Calculated properties

crystal  symmetry  case  functional  remark  result
Li$_{2}$NbVS$_{4}$  P$\bar{6}$m2, No. 187  -  PBEsol  -  CBM effective mass 0.88 m_e
Sr$_{2}$YScAu$_{4}$Zn$_{4}$  C2/m, No. 12  -  PBEsol  -  electronic density of states near the Fermi level (within about 0.4 eV) 0.675 states/eV per atom
Sc$_{3}$CoRh$_{2}$Pt$_{6}$  C2/m, No. 12  -2.4% biaxial strain in the (001) plane  HSE06  -  cell volume per atom 14.8 Å3/atom
TiCoPtAl  Pmma, No. 51  -  SevenNet-0 (machine-learned potential)  -  lowest zone-centre optic mode frequency (negative when imaginary) 71.48 cm⁻¹
Pb$_{2}$HgSSe$_{2}$  I4mm, No. 107  -  vdW-DF-cx  -  theoretical bandgap 0.00 eV
Ba$_{2}$NbMoO$_{6}$  Fm$\bar{3}$m, No. 225  -  WC  not the ground state  electronic density of states near the Fermi level (within about 0.2 eV) 0.374 states/eV per atom; spin polarization around the Fermi energy 8.73 %; largest local spin magnetic moment μ$_{spin}$ 0.119 μB
Th4N2As2SO  C222  -  HSE06  -  cell volume per atom 21.2 Å3/atom
MnS  P4$_{2}$/mnm, No. 136  at 10 GPa  PBEsol  -  net magnetic moment μ 0.00 μB/atom
MnCo$_{4}$In$_{3}$  R$\bar{3}$m, No. 166  -  r²SCAN  doubtful  cell volume per atom 14.3 Å3/atom
Gd2NiZn3  Pmm2  +1.5% uniaxial strain along [010]  r²SCAN  -  electronic density of states near the Fermi level (within about 0.2 eV) 0.667 states/eV per atom; spin polarization around the Fermi energy 13.23 %; largest local spin magnetic moment μ$_{spin}$ 6.910 μB
Ta2MnRu  P4/mmm  -  RPA@PBEsol  doubtful: it includes the strain energy of another functional's geometry  ΔH$_{f}$ -0.30 eV per atom
PbN3Cl  P21/m  -  PET-OMAD-S (machine-learned potential)  -  ΔH$_{f}$ -0.16 eV per atom